First-principles data

cubic TaNa3S4 (P-43m, no. 215) was studied in PBEsol, where its Voigt–Reuss–Hill shear modulus equals 3.96 GPa, its Young's modulus (Voigt–Reuss–Hill average) equals 10.35 GPa, its elastic stiffness coefficient c11 equals 22.26 GPa, its elastic stiffness coefficient c12 equals 2.36 GPa and its elastic stiffness coefficient c44 equals 1.89 GPa.
Within PBEsol, trigonal AlCdRbBr6 (P312, no. 149) is found to have a Voigt–Reuss–Hill shear modulus of 6.02 GPa, a Young's modulus (Voigt–Reuss–Hill average) of 15.95 GPa, an elastic stiffness coefficient c11 of 32.20 GPa, an elastic stiffness coefficient c12 of 16.30 GPa and an elastic stiffness coefficient c13 of 9.93 GPa.
orthorhombic Ir6RuFe (Cmmm, no. 65) was studied in HSE06 (remark: not the ground state; doubtful), where its Voigt–Reuss–Hill shear modulus equals 215.6 GPa, its Young's modulus (Voigt–Reuss–Hill average) equals 536.5 GPa, its highest zone-center phonon frequency of the computed cell equals 229.7 cm⁻¹, its energy of mixing ΔE_mix (reference states: RuIr3 and FeIr3, both in space group I4/mmm) equals 1.927 meV/atom, its Poisson's ratio (Voigt–Reuss–Hill average) equals 0.244 and its longitudinal sound velocity vl (polycrystalline) equals 5.686 km/s.
ScBa2TaO6 (Amm2) was studied in PBEsol, where its Voigt–Reuss–Hill shear modulus equals 84.39 GPa, its Young's modulus (Voigt–Reuss–Hill average) equals 211.2 GPa, its Poisson's ratio (Voigt–Reuss–Hill average) equals 0.252, its longitudinal sound velocity vl (polycrystalline) equals 5.951 km/s, its speed of sound (shear waves, polycrystal) equals 3.429 km/s and its θD from elastic constants equals 472.6 K.
Within SevenNet-l3i5 (machine-learned potential), tetragonal ZrTi4N4 (I4/m, no. 87) is found to have a Voigt–Reuss–Hill shear modulus of 132.2 GPa, a Young's modulus (Voigt–Reuss–Hill average) of 334.7 GPa, an elastic stiffness coefficient c11 of 426.4 GPa, an elastic stiffness coefficient c12 of 134.4 GPa, an elastic stiffness coefficient c13 of 140.3 GPa and an elastic stiffness coefficient c33 of 457.0 GPa.
Within PET-OMat-S (machine-learned potential), rhombohedral SbGeSi6 (R3, no. 146) is found to have a Voigt–Reuss–Hill shear modulus of 32.21 GPa, a Young's modulus (Voigt–Reuss–Hill average) of 82.65 GPa, an elastic stiffness coefficient c11 of 98.96 GPa, an elastic stiffness coefficient c12 of 41.89 GPa, an elastic stiffness coefficient c13 of 44.50 GPa and an elastic stiffness coefficient c33 of 112.2 GPa.
Within rigid-ion Morse (force field), CuAlSn2O6 (R3) is found to have a Voigt–Reuss–Hill shear modulus of 67.79 GPa, a Young's modulus (Voigt–Reuss–Hill average) of 178.7 GPa, an elastic stiffness coefficient c11 of 310.7 GPa, an elastic stiffness coefficient c12 of 107.5 GPa, an elastic stiffness coefficient c13 of 86.21 GPa and an elastic stiffness coefficient c33 of 293.2 GPa.
Within PBEsol, rhombohedral LuRb3Cl6 (R-3, no. 148) is found to have a Voigt–Reuss–Hill shear modulus of 5.16 GPa, a Young's modulus (Voigt–Reuss–Hill average) of 13.87 GPa, an elastic stiffness coefficient c11 of 27.37 GPa, an elastic stiffness coefficient c12 of 14.77 GPa, an elastic stiffness coefficient c13 of 9.30 GPa and an elastic stiffness coefficient c33 of 17.60 GPa.
Within PBEsol, rhombohedral NbCoO3 (R-3, no. 148) (remark: not the ground state) is found to have a Voigt–Reuss–Hill shear modulus of 18.03 GPa, a Young's modulus (Voigt–Reuss–Hill average) of 52.20 GPa, an elastic stiffness coefficient c11 of 207.9 GPa, an elastic stiffness coefficient c12 of 170.4 GPa, an elastic stiffness coefficient c13 of 146.4 GPa and an elastic stiffness coefficient c33 of 176.5 GPa.
tetragonal PbAg2BeS4 (I-4, no. 82) was studied in PBEsol, where its Voigt–Reuss–Hill shear modulus equals 19.09 GPa, its Young's modulus (Voigt–Reuss–Hill average) equals 52.25 GPa, its elastic stiffness coefficient c11 equals 84.71 GPa, its elastic stiffness coefficient c12 equals 61.36 GPa, its elastic stiffness coefficient c13 equals 57.20 GPa and its elastic stiffness coefficient c33 equals 77.75 GPa.
Within PET-MAD-S 1.6 (machine-learned potential), rhombohedral Al7P3As3Sb (R3m, no. 160) is found to have a Voigt–Reuss–Hill shear modulus of 39.54 GPa, a Young's modulus (Voigt–Reuss–Hill average) of 99.66 GPa, an elastic stiffness coefficient c11 of 127.1 GPa, an elastic stiffness coefficient c12 of 43.13 GPa, an elastic stiffness coefficient c13 of 35.11 GPa and an elastic stiffness coefficient c33 of 142.8 GPa.
Within SevenNet-0 (machine-learned potential), tetragonal Zn2ZrSc (P4/mmm, no. 123) is found to have a Voigt–Reuss–Hill shear modulus of 9.50 GPa, a Young's modulus (Voigt–Reuss–Hill average) of 27.44 GPa, an elastic stiffness coefficient c11 of 84.13 GPa, an elastic stiffness coefficient c12 of 77.40 GPa, an elastic stiffness coefficient c13 of 81.44 GPa and an elastic stiffness coefficient c33 of 86.72 GPa.
orthorhombic CuTa4 (Fmmm, no. 69) was studied in PET-OMAD-S (machine-learned potential), where its Voigt–Reuss–Hill shear modulus equals 46.73 GPa, its Young's modulus (Voigt–Reuss–Hill average) equals 128.8 GPa, its Poisson's ratio (Voigt–Reuss–Hill average) equals 0.379, its longitudinal sound velocity vl (polycrystalline) equals 3.887 km/s, its speed of sound (shear waves, polycrystal) equals 1.717 km/s and its θD from elastic constants equals 226.7 K.
Within AM05+U, cubic MgSrCs2Br6 (Fm-3m, no. 225) is found to have a Voigt–Reuss–Hill shear modulus of 10.25 GPa, a Young's modulus (Voigt–Reuss–Hill average) of 26.36 GPa, an elastic stiffness coefficient c11 of 40.89 GPa, an elastic stiffness coefficient c12 of 10.32 GPa and an elastic stiffness coefficient c44 of 7.80 GPa.
Within PET-OMAD-S (machine-learned potential), tetragonal Ga3AlBa2Te8 (P-42m, no. 111) is found to have a Voigt–Reuss–Hill shear modulus of 13.71 GPa, a Young's modulus (Voigt–Reuss–Hill average) of 34.39 GPa, a highest zone-center phonon frequency of the computed cell of 313.6 cm⁻¹, an energy of mixing ΔE_mix (reference states: BaAl2Te4 and BaGa2Te4, both in space group P4/nbm) of -0.271 meV/atom, a Poisson's ratio (Voigt–Reuss–Hill average) of 0.254 and a longitudinal sound velocity vl (polycrystalline) of 2.772 km/s.
Within PBEsol, tetragonal HgCu2SiSe4 (I-42m, no. 121) is found to have a Voigt–Reuss–Hill shear modulus of 25.07 GPa, a Young's modulus (Voigt–Reuss–Hill average) of 67.14 GPa, an elastic stiffness coefficient c11 of 92.23 GPa, an elastic stiffness coefficient c12 of 60.01 GPa, an elastic stiffness coefficient c13 of 59.16 GPa and an elastic stiffness coefficient c33 of 84.83 GPa.
rhombohedral AlGa5InP7 (R3m, no. 160) was studied in PET-OMat-S (machine-learned potential), where its Voigt–Reuss–Hill shear modulus equals 44.85 GPa, its Young's modulus (Voigt–Reuss–Hill average) equals 111.8 GPa, its elastic stiffness coefficient c11 equals 138.9 GPa, its elastic stiffness coefficient c12 equals 43.36 GPa, its elastic stiffness coefficient c13 equals 35.32 GPa and its elastic stiffness coefficient c33 equals 155.0 GPa.
triclinic SnCd2SiAsSb3 (P1, no. 1) was studied in PBEsol, where its Voigt–Reuss–Hill shear modulus equals 21.66 GPa, its Young's modulus (Voigt–Reuss–Hill average) equals 56.64 GPa, its highest zone-center phonon frequency of the computed cell equals 343.4 cm⁻¹, its energy of mixing ΔE_mix (reference states: Cd2Sn2AsSb3 and Cd2Si2AsSb3, both in space group C2) equals 2.428 meV/atom, its Poisson's ratio (Voigt–Reuss–Hill average) equals 0.308 and its longitudinal sound velocity vl (polycrystalline) equals 3.745 km/s.
As measured, Ga2Te3 (zinc-blende, F-43m) has a Debye temperature of 245 K (polycrystal, from elastic constants, sound velocities). Within PET-OMAD-S (machine-learned potential), Ga2Te3 (Imm2) is found to have a Voigt–Reuss–Hill shear modulus of 18.79 GPa, a Young's modulus (Voigt–Reuss–Hill average) of 45.61 GPa, a Poisson's ratio (Voigt–Reuss–Hill average) of 0.214, a longitudinal sound velocity vl (polycrystalline) of 3.007 km/s, a speed of sound (shear waves, polycrystal) of 1.815 km/s and a θD from elastic constants of 191.4 K.
InGa3PBi3 (Pmm2) was studied in PET-OMat-S (machine-learned potential), where its Voigt–Reuss–Hill shear modulus equals 17.61 GPa, its Young's modulus (Voigt–Reuss–Hill average) equals 45.71 GPa, its Poisson's ratio (Voigt–Reuss–Hill average) equals 0.298, its longitudinal sound velocity vl (polycrystalline) equals 3.083 km/s, its speed of sound (shear waves, polycrystal) equals 1.653 km/s and its θD from elastic constants equals 173.8 K.
Within MACE-MPA-0 (machine-learned potential), MgSr2Zn (P4/mmm) is found to have a Voigt–Reuss–Hill shear modulus of 16.93 GPa, a Young's modulus (Voigt–Reuss–Hill average) of 41.34 GPa, an elastic stiffness coefficient c11 of 41.98 GPa, an elastic stiffness coefficient c12 of 13.03 GPa, an elastic stiffness coefficient c13 of 18.08 GPa and an elastic stiffness coefficient c33 of 40.00 GPa.
Within PET-OMat-S (machine-learned potential), trigonal LaLiTe2 (P3m1, no. 156) is found to have a Voigt–Reuss–Hill shear modulus of 8.07 GPa, a Young's modulus (Voigt–Reuss–Hill average) of 21.87 GPa, an elastic stiffness coefficient c11 of 48.82 GPa, an elastic stiffness coefficient c12 of 14.06 GPa, an elastic stiffness coefficient c13 of 15.98 GPa and an elastic stiffness coefficient c33 of 36.95 GPa.
tetragonal In2CS (P-4m2, no. 115) was studied in PET-OMAD-S+D3(BJ) (machine-learned potential), where its Voigt–Reuss–Hill shear modulus equals 34.45 GPa, its Young's modulus (Voigt–Reuss–Hill average) equals 91.17 GPa, its elastic stiffness coefficient c11 equals 161.4 GPa, its elastic stiffness coefficient c12 equals 29.24 GPa, its elastic stiffness coefficient c13 equals 65.44 GPa and its elastic stiffness coefficient c33 equals 129.7 GPa.
Within PBEsol, rhombohedral Cd4N2BrI (R-3m, no. 166) is found to have a Voigt–Reuss–Hill shear modulus of 23.06 GPa, a Young's modulus (Voigt–Reuss–Hill average) of 62.77 GPa, an elastic stiffness coefficient c11 of 130.3 GPa, an elastic stiffness coefficient c12 of 57.69 GPa, an elastic stiffness coefficient c13 of 48.95 GPa and an elastic stiffness coefficient c33 of 108.8 GPa.